First-principles data

When the aqueous conversion of [MoO2(C2H5O2)(OH)(H2O)] (distorted octahedral, singlet, ligand bound by 1 alcohol O and 1 alcohol OH, protonated at coordinated alcohol O) to [MoO2(C2H5O2)(OH)] (trigonal bipyramidal, singlet, ligand bound by 1 alcohol O and 1 alcohol OH, protonated at coordinated alcohol O) (balanced by liquid water; ligand, in any protonation state: ethylene glycol) is calculated with PBE0-D3(BJ)/SMD//B3LYP-D4 with no outer waters (remark: not checked against measurements), the standard ΔG at 25 °C is -4.3 kJ mol⁻¹. When the aqueous conversion of [AsO2(HO2)(OH)]⁻ (tetrahedral, singlet, ligand bound by 1 O, protonated at O) to [AsO(HO2)(OH)3]⁻ (trigonal bipyramidal, singlet, ligand bound by 1 O, protonated at O) (balanced by liquid water; ligand, in any protonation state: peroxide) is calculated with r2SCAN-D4/SMD//B3LYP-D4 with no outer waters (remark: not checked against measurements), the standard ΔG at 25 °C is 22.5 kJ mol⁻¹.